HSE06 on r2SCAN geometries gives an In atom (bonded to 5 O; 2.95 Å from the defect) at interstitial H (charge -1; as H on metal; nearest metals In at 2.0 Å, In at 2.1 Å, In at 2.8 Å, In at 3.0 Å and Zn at 3.0 Å) in amorphous In-Zn-O with In:Zn = 2:1 (remark: such values missed their lab check, which had only other elements; a learned potential made the glass; usually not the lowest form at this charge; includes a lasting rearrangement of the glass) a ¹¹⁵In NMR quadrupolar coupling parameter C_Q of -155 MHz.
LAK on r2SCAN geometries predicts that an In atom (bonded to 6 O at 2.04 to 2.41 Å) in amorphous In-Zn-O with In:Zn = 5:1 (pristine structure from quench run 7) (remark: such values missed their lab check, which had only other elements; a learned potential made the glass) has a ¹¹⁵In NMR quadrupolar coupling parameter C_Q of -288 MHz.